DFT results

formula & symmetry & method & result \\
\hline
C13H21NaO4 & P1 & r2SCAN+rVV10 & mh at 6° to [100] 18 m₀; hole effective mass at 7° from the normal to the ac plane 26 m₀ \\
In2GaF5 & C2/c & r2SCAN+rVV10 & effective mass of holes at 2° to the c-axis 0.64 m₀; effective mass of holes in the b direction 3.6 m₀; hole effective mass mh* at 2° from the (100) normal 4.4 m₀ \\
Rb3Dy2ErO6 & C2/m & r²SCAN & a-axis hole mass mh,a 1.8 m₀; effective mass of holes in the b direction 1.9 m₀; hole effective mass perpendicular to the ab plane 3.5 m₀ \\
ZnN6O14 & Fdd2 & r2SCAN+rVV10 & a-axis hole mass mh,a 40 m₀ \\
RbLa(CO3)2 & C2/c & r²SCAN & hole effective mass mh* at 9° from the (001) normal 3.5 m₀; effective mass of holes in the b direction 9.5 m₀; mh at 9° to [100] 14 m₀ \\
TiOSCl6 & P-1 & r2SCAN+U+rVV10 & mh* (19° from b) 2.1 m₀; hole effective mass mh* at 22° from the (100) normal 2.6 m₀; hole effective mass mh* at 2° from the (001) normal 49 m₀ \\
RuBr2Cl2 & Cmmm & r2SCAN+rVV10 & hole eff. mass (c direction) 0.67 m₀; effective mass of holes in the b direction 7.2 m₀; a-axis hole mass mh,a 7.8 m₀ \\
Rb3Er(PO4)2 & P-3m1 & r²SCAN & in-plane (ab) hole effective mass 6.8 m₀; hole eff. mass (c direction) 3.8 m₀ \\
LaPaV2O8 & I-4 & r²SCAN & in-plane (ab) hole effective mass 3.7 m₀; hole eff. mass (c direction) 27 m₀ \\
Rb2NaCoF6 & Immm & r2SCAN+U & a-axis hole mass mh,a 8.9 m₀ \\
CuZnF4 & C2/c & r²SCAN & effective mass of holes in the b direction 17 m₀; effective mass of holes at 3° to the c-axis 30 m₀ \\
Ca2ZnAsP & Cmc21 & r²SCAN & a-axis hole mass mh,a 0.23 m₀; effective mass of holes in the b direction 1.1 m₀; hole eff. mass (c direction) 1.4 m₀ \\
BeSe & P4/nmm & r2SCAN+rVV10 & in-plane (ab) hole effective mass 0.51 m₀; hole eff. mass (c direction) 1.7 m₀ \\
Ba3Lu2WO9 & P-3m1 & r²SCAN & in-plane (ab) hole effective mass 1.4 m₀; hole eff. mass (c direction) 2.3 m₀ \\
C5H3AgN6 & P21/c & r2SCAN+rVV10 & effective mass of holes in the b direction 1.7 m₀; hole effective mass mh* at 5° from the (001) normal 2.4 m₀; mh at 5° to [100] 5.2 m₀ \\
C14H14BrNO5 & P21 & r2SCAN+rVV10 & effective mass of holes in the b direction 1.1 m₀ \\